First-principles data

Mo2AgTe4 in Fd-3m, cubic | PET-OMat-S (machine-learned potential) | shear modulus (VRH average) 17.69 GPa | Hill-averaged Young's modulus 46.64 GPa | stiffness matrix element C11 66.81 GPa | stiffness matrix element C12 30.70 GPa | stiffness matrix element C44 17.46 GPa | Hill-averaged Poisson ratio 0.318
GaAlAsSb in P3m1, trigonal | DFT (LDA) | shear modulus (VRH average) 35.67 GPa | Hill-averaged Young's modulus 90.26 GPa | stiffness matrix element C11 117.9 GPa | stiffness matrix element C12 43.09 GPa | stiffness matrix element C13 29.95 GPa